Computed values

Crystal & Space group & System & Method & Remark & Result \\
\hline
Al$_{2}$RhRu(110) surface & Fm$\bar{3}$m & 8.4 Å film & DFT-HSE06 & doubtful: it includes the strain energy of another functional's geometry & surface energy σ 2.51 J/m² \\
Ta5Fe & P4/mmm & - & MACE-MPA-0 (machine-learned potential) & - & V/N 17.0 Å^3/atom \\
LaCsSTe & R3m & neutral tellurium vacancy, 28-atom cell, from the pure elements & DFT-PBEsol & - & energy of formation 3.65 eV \\
ordered W$_{0.4}$Mo$_{0.6}$S$_{0.4}$Se$_{1.6}$ & - & substitutional tantalum on the tungsten site (next to 6 Se) in a sheet, 16.7% Ta & r2SCAN+D3(BJ)-ATM & - & E$_{vac}$ − E$_{F}$ 5.59 eV \\
L12 titanium trialuminide & Pm$\bar{3}$m & substitutional ruthenium on the titanium site, 25% Ru & DFT-PBEsol & - & DOS within ~0.4 eV of E$_{F}$ 0.519 states/eV per atom \\
Sn$_{3}$Pt$_{2}$ & P6$_{3}$/mmc & substitutional rhodium on the platinum site, 8.33% Rh & DFT-r2SCAN & - & unit cell dimension a 4.355 Å; lattice parameter c 13.07 Å; average of the 8 shortest interatomic distances from the doping site 2.747 Å; volume change per atom -0.641 % \\
GaCu$_{2}$Pt$_{5}$ & Pbam & - & PET-OMAD-S (machine-learned potential) & - & isotropic shear modulus μ (Hill approximation) 64.25 GPa; aggregate Young's modulus Y (VRH) 175.4 GPa; polycrystalline Poisson's ratio ν (Hill average) 0.365; polycrystalline longitudinal elastic wave velocity v$_{l}$ 4.170 km s⁻¹; transverse wave speed c$_{T}$ in a polycrystalline solid 1.921 km s⁻¹; Θ$_{D}$ (elastic) 267.5 K \\
Hf2V3Co & R-3m & neutral Co vacancy, 24-atom cell, from the pure elements & DFT-PBEsol & - & energy of formation 3.90 eV \\
Ca$_{3}$BPO$_{3}$ & P6$_{3}$/mmc & substitutional arsenic on the phosphorus site, 1 in 6 & DFT-PBEsol & - & computed widest band gap in the vicinity of the Fermi level 2.399 eV; computed ε(lowest unoccupied) − ε(highest occupied) 2.399 eV \\
pyrochlore gadolinium titanate & - & substitutional lanthanum on the gadolinium site, 1 in 8 & mBEEF & - & total spin magnetic moment of the cell 49.01 μ_B; largest atomic spin magnetic moment 6.818 μ_B \\
Ir$_{3}$Ti$_{4}$ & - & (10$\bar{1}$0)-oriented film, about 13 Å thick, with Hf for the outermost Ti & DFT-PBEsol & - & E$_{vac}$ − E$_{F}$ 3.59 eV \\
GaAg$_{8}$Ca$_{3}$ & Cm & neutral silver vacancy (site 2 of 4), 36-atom cell & DFT-HSE06 & - & DOS within ~0.4 eV of E$_{F}$ 0.344 states/eV per atom \\
ordered Ba$_{0.5}$Ca$_{0.5}$Pb$_{2}$ & Pnma & - & DFT-r2SCAN & - & V/N 33.9 Å^3/atom \\
ZnBaGe$_{3}$(100) surface & I4mm & 9.4 Å film & EV93 & - & E$_{vac}$ − E$_{F}$ 3.10 eV \\
ZnPd$_{2}$Fe & P4/mmm & - & DFT-PBEsol & without LO-TO splitting & ω$_{max}$(Γ) 249 1/cm \\
Rb$_{5}$H$_{3}$Cl$_{2}$ & C2/m & neutral hydrogen vacancy (6-fold site), 30-atom cell & DFT-PBEsol & - & total spin magnetic moment of the cell 1 μ_B; largest atomic spin magnetic moment 0.018 μ_B \\